Simulation summary

formula; symmetry; functional; remark; incompressibility [GPa]
Hf2Mo3Si4; P2_1/c, monoclinic; PET-OMAD-S (machine-learned potential); -; 185
AuPt2Sn6; P-31m, trigonal; SevenNet-l3i5 (machine-learned potential); -; 75
HgTl2PbBr4; C2/m; r2SCAN; -; 17
Al3As2GaPSb; Amm2, orthorhombic; HSE06; -; 72
CaIrSn; P4/nmm, tetragonal; PBEsol; -; 72
Hf4N7TiV2; R3m, rhombohedral; PET-OMat-S (machine-learned potential); not the ground state; 239
Cs2STe2Zn2; C2/m, monoclinic; PET-OMat-S (machine-learned potential); -; 17
AlHf6N; R-3, rhombohedral; PBEsol; -; 132
Au2Ba3CaCl2O4; Pm, monoclinic; PBEsol; -; 48
BeS2Zn; Pna2_1, orthorhombic; PET-OMAD-S (machine-learned potential); -; 84
Co2Ni3Pd; C2/m, monoclinic; PET-OMat-S (machine-learned potential); -; 163
Y6SiTe3S2; C2/m; PBEsol; -; 76
NSc3Zn; Cmcm, orthorhombic; MACE-MPA-0 (machine-learned potential); -; 85
N4TaTi4V3; I4mm, tetragonal; SevenNet-0 (machine-learned potential); -; 189
MnSiSn5V2; C2, monoclinic; PET-OMat-S (machine-learned potential); doubtful: it relaxed to a cell whose proportions differ from the given one's by over 8%; 48
CdCuInS4Zn; I-4, tetragonal; r2SCAN; -; 71
La2NiO6Pt; P2_1/c, monoclinic; PBEsol; -; 173
Hf6MnVN2; Amm2; r2SCAN; -; 147
AlAs2Hf6; P-62m, hexagonal; PBEsol; -; 137
BZr2; C2/m, monoclinic; PBEsol; -; 131
Al3InN8Si2Zn2; C2, monoclinic; SevenNet-0+D3(BJ) (machine-learned potential); -; 195
Ag5Au3; Pmm2, orthorhombic; MACE-MPA-0 (machine-learned potential); -; 97
GeInLa2; Amm2, orthorhombic; PBEsol; -; 58
AlGa2Mg3; Ibam, orthorhombic; PBEsol; -; 52